DFT results

PBE0-D3(BJ) on r2SCAN+rVV10 geometries predicts that one Kr atom in non-crystalline SiO2 with 1 mol of OH per 6 mol of Si (simulation cell Si36O75H6) (remark: not checked against measurements; the glass is a bond-switching model) has a permeation energy barrier ΔE_perm (top of the easiest pathway through the glass, with the free gas as zero), median value for 5 cells of 1.42 eV and a median migration energy Em of 5 model cells (deepest site to the peak of the lowest-barrier path across the glass) of 1.77 eV.

r2SCAN+rVV10//rev-vdW-DF2 predicts that AlHBr2 adsorbed on the Mo(110) surface (remark: the same calculation in rev-vdW-DF2 missed its lab check; some starts fell apart, so it may be short-lived) has an energy of adsorption (negative = exothermic) of -3.23 eV and a formation energy relative to Al(s), HBr(g) and H2(g) of -4.90 eV.

HSE06 on r2SCAN geometries predicts that the 108 O atoms in In2O3 with an amorphous structure (sample 1, generated by quenching, no defect introduced) (remark: such values missed their lab check; a learned potential made the glass) has an absolute oxygen-17 quadrupolar coupling C_Q averaged over all oxygen atoms of 3.25 MHz, a mean absolute ¹⁷O quadrupolar coupling constant C_Q over the 36 sites coordinated by 3 metal atoms of 4.59 MHz and a mean absolute ¹⁷O quadrupolar coupling constant C_Q over the 72 sites coordinated by 4 metal atoms of 2.58 MHz.

HSE06-D3(BJ)//r2SCAN+rVV10 gives the ligand transfer F* + SiCl2(CH3)2 → Cl* + SiFCl(CH3)2, which hands Cl to a top Mg atom (originally bonded to 5 F) on (110) MgF2 (1.58 nm² surface cell) (remark: not checked against measurements; the ligand ends on another atom) an E_rxn, isolated reactants to isolated products of -0.15 eV and a desorption energy of the volatile product of 0.85 eV.

RPBE//r2SCAN+rVV10 predicts that the reaction NH3(g) → NH2* + H* (dissociative adsorption) at the two atoms of one dimer (bare Ge and bare Ge) on Si(001)-(2×1) with all other surface sites capped by H (2.36 nm² surface cell) (remark: r2SCAN+rVV10 missed its lab check on barriers) has an activation barrier relative to the adsorbed state of 1.28 eV, an energy of the transition state above the separated reactants of 0.60 eV and an Ea,rev of 1.21 eV.

CCSD(T)//ωB97X-D3(BJ) gives gaseous BMe(PH3) (name: methyl(phosphine)boron) (remark: not checked against measurements; a ground state's spin is unsure) a vertical ionisation energy (VIE) of 6.70 eV and an adiabatic electron affinity of 0.36 eV.

PBEsol on r2SCAN geometries predicts that zinc diffusion via vacancies in titanium carbide (TiC) [Fm-3m] (substitutional on the C site, paired with V_C) (remark: not checked against measurements) has a solute–vacancy binding energy (positive = attractive) of 0.10 eV.

PBE0-D3(BJ) gives gaseous AlBr3(SMe2) a dipole moment μ of 6.11 D, a HOMO level of -7.88 eV, a calculated ΔE_HOMO-LUMO of 7.18 eV, a zero point energy of 214.1 kJ mol⁻¹, a S⦵(298 K) of 469 J/(mol K) and an ω of the strongest IR band (harmonic) of 468 cm-1.

B2GP-PLYP-D3(BJ)//ωB97X-D3(BJ) predicts that the gas-phase electron-impact dissociative ionization W(CO)4(PF3) + e⁻ → PF3⁺ + W(CO)4 + 2e⁻ (remark: not checked against measurements) has a thermochemical threshold at 0 K of 13.19 eV.

HSE06 on r2SCAN geometries predicts that an O atom (bonded to 1 In and 2 Ga at 1.86 to 2.16 Å) in amorphous In-Ga oxide (In:Ga = 1:5) (defect-free, quenched sample 2) (remark: such values missed their lab check; a learned potential made the glass) has a ¹⁷O quadrupolar coupling constant C_Q of 5.89 MHz.

a collision-limit estimate on PBE0-D3(BJ) predicts that the gas-phase reaction CF2Cl2 → CFCl2 + F (remark: not checked against measurements) has a log10 of an upper bound on the high-pressure rate constant in s⁻¹ at 200 °C of -32.7, a log10 of an upper bound on the high-pressure rate constant in s⁻¹ at 300 °C of -23.9 and a log10 of an upper bound on the high-pressure rate constant in s⁻¹ at 400 °C of -17.6.

HSE06 ΔSCF on r2SCAN+rVV10 geometries gives a Si atom (bonded to 4 F, and to O of the surface) of intact adsorbed SiF4 on OH-terminated amorphous InGaZnO4 (6.9 OH nm⁻²) (adsorbate coverage of 0.86 per nm²) (remark: not checked against measurements; one small patch, and a learned potential made the glass; the surface is metastable, as it has a lower form; a bond of the surface opens) a ΔEB(Si 2p3/2) relative to Si bound to 4 F in SiF4(g) of -3.25 eV.

optB88-vdW//rev-vdW-DF2 gives the reaction Ta((CH3)3CN)* → Ta* + (CH3)3CN* on Al-terminated Al3Ta(110) (remark: the same calculation in rev-vdW-DF2 missed its lab check; the saddle has no imaginary mode on a rigid slab; a much lower path may exist; an earlier saddle may be higher) a transition-state energy relative to the adsorbed reactant of 1.62 eV.

HISS predicts that the point defect Rh_Hf in monoclinic HfO2 [P2_1/c] (μ_tot(q = +2) = 3 μB, μ_tot(q = +1) = 2 μB) (remark: the same atoms are lower as another defect; the spin is unsure; a lower electronic state was found; such values missed their lab check) has a vertical emission energy for radiative capture of an electron by the defect in charge state +2 of 4.45 eV.

a collision-limit estimate on PBE0-D3(BJ) with Lindemann falloff gives the gas-phase reaction SiCl2(CH3)2 → SiCl2(CH2)(CH3) + H (remark: not checked against measurements) an upper bound on the rate constant as log10(k/s⁻¹), 300 °C, 100 Pa N2 of -20.1.

ωB97M-V//ωB97X-D3(BJ) gives the gas-phase reaction Co(CO)(NO)(PF3)⁻ → Co(CO)(NO) + PF3⁻ (remark: not checked against measurements; spin-contaminated) a reaction energy for dissociation at 0 K of 3.29 eV.